Computed values

With r²SCAN, we obtain for sodium octafluorotantalate (Na3TaF8) (space group C2/c, no. 15) a Na-projected ⟨ωph⟩ of 186 cm⁻¹, a Ta-projected ⟨ωph⟩ of 196 cm⁻¹ and a F-projected ⟨ωph⟩ of 323 cm⁻¹. Calculations on Li3GdSb2 (space group P-3m1) with r²SCAN yield a phonon band center of 200 cm⁻¹, a first-moment Debye temperature of 383 K, a max. phononic bandgap width of 53 cm⁻¹, a zero-point energy of 37.2 meV/atom and an isochoric specific heat capacity (298 K) of 0.322 kJ/(kg K). Calculations on MnGaIrO6 (space group C2/c, no. 15) with r2SCAN+U yield a phonon band center of 386 cm⁻¹, a first-moment Debye temperature of 740 K, a max. phononic bandgap width of 0 cm⁻¹, a zero-point energy of 71.8 meV/atom and an isochoric specific heat capacity (298 K) of 0.401 kJ/(kg K). Calculations on V2P4S13 (space group P-1) with r2SCAN+rVV10 yield a V-projected ⟨ωph⟩ of 221 cm⁻¹, a P-projected ⟨ωph⟩ of 397 cm⁻¹ and a S-projected ⟨ωph⟩ of 252 cm⁻¹. With r2SCAN+U, we obtain for VSb(PO4)2 (space group P2_1/m, no. 11) a V-projected ⟨ωph⟩ of 291 cm⁻¹, a Sb-projected ⟨ωph⟩ of 145 cm⁻¹, a P-projected ⟨ωph⟩ of 633 cm⁻¹ and an O-projected ⟨ωph⟩ of 504 cm⁻¹. With r2SCAN+U, we obtain for Ba2V(BO3)2 (space group C2/m, no. 12) a Ba-projected ⟨ωph⟩ of 108 cm⁻¹, a V-projected ⟨ωph⟩ of 243 cm⁻¹, a B-projected ⟨ωph⟩ of 884 cm⁻¹ and an O-projected ⟨ωph⟩ of 453 cm⁻¹. With r²SCAN, we obtain for SrMgZnF6 (space group P-31c) a Sr-projected ⟨ωph⟩ of 136 cm⁻¹, a Mg-projected ⟨ωph⟩ of 355 cm⁻¹, a Zn-projected ⟨ωph⟩ of 195 cm⁻¹ and a F-projected ⟨ωph⟩ of 278 cm⁻¹. Calculations on TaGe (space group P2_13, no. 198) with r²SCAN yield a Ta-projected ⟨ωph⟩ of 136 cm⁻¹ and a Ge-projected ⟨ωph⟩ of 190 cm⁻¹. Calculations on BaCaF2 (space group R-3m) with r²SCAN yield a phonon band center of 169 cm⁻¹, a first-moment Debye temperature of 325 K, a max. phononic bandgap width of 12 cm⁻¹, a zero-point energy of 31.5 meV/atom and an isochoric specific heat capacity (298 K) of 0.434 kJ/(kg K). Calculations on BaCo2Ge2 (space group I4/mmm, no. 139) with r²SCAN yield a Ba-projected ⟨ωph⟩ of 87 cm⁻¹, a Co-projected ⟨ωph⟩ of 190 cm⁻¹ and a Ge-projected ⟨ωph⟩ of 170 cm⁻¹. With r2SCAN+U+rVV10, we obtain for NiCo5O12 (space group P-1, no. 2) a Ni-projected ⟨ωph⟩ of 373 cm⁻¹, a Co-projected ⟨ωph⟩ of 350 cm⁻¹ and an O-projected ⟨ωph⟩ of 513 cm⁻¹. Calculations on CuRu2O6 (space group P4_2/mnm, no. 136) with r²SCAN yield a Cu-projected ⟨ωph⟩ of 213 cm⁻¹, a Ru-projected ⟨ωph⟩ of 252 cm⁻¹ and an O-projected ⟨ωph⟩ of 441 cm⁻¹. Calculations on K2SbB3O8 (space group P2_1/c, no. 14) with r²SCAN yield a K-projected ⟨ωph⟩ of 134 cm⁻¹, a Sb-projected ⟨ωph⟩ of 243 cm⁻¹, a B-projected ⟨ωph⟩ of 880 cm⁻¹ and an O-projected ⟨ωph⟩ of 524 cm⁻¹. Calculations on ZrVO4F (space group C2/m, no. 12) with r²SCAN yield a Zr-projected ⟨ωph⟩ of 213 cm⁻¹, a V-projected ⟨ωph⟩ of 436 cm⁻¹, an O-projected ⟨ωph⟩ of 433 cm⁻¹ and a F-projected ⟨ωph⟩ of 290 cm⁻¹. With r²SCAN, we obtain for K2PbP4O12 (space group I-4) a K-projected ⟨ωph⟩ of 111 cm⁻¹, a Pb-projected ⟨ωph⟩ of 75 cm⁻¹, a P-projected ⟨ωph⟩ of 628 cm⁻¹ and an O-projected ⟨ωph⟩ of 509 cm⁻¹. With r2SCAN+rVV10, we obtain for Cu2HgSnTe2S2 (space group Fmm2) a Cu-projected ⟨ωph⟩ of 114 cm⁻¹, a Hg-projected ⟨ωph⟩ of 57 cm⁻¹, a Sn-projected ⟨ωph⟩ of 132 cm⁻¹, a Te-projected ⟨ωph⟩ of 118 cm⁻¹ and a S-projected ⟨ωph⟩ of 234 cm⁻¹.